Computed values

[HSE06] Ca2CN2H2 (space group P-3m1): bulk modulus B_0 = 58 GPa
[PBEsol+D3] Ca4N2HBr (space group R-3m): bulk modulus B_0 = 61 GPa